We ran DD-RSH-CAM on SbSe2 (space group C2/m) (-2% biaxial strain in the (001) plane) and found that its calculated direct gap E<sub>g</sub>,dir is 1.305 eV.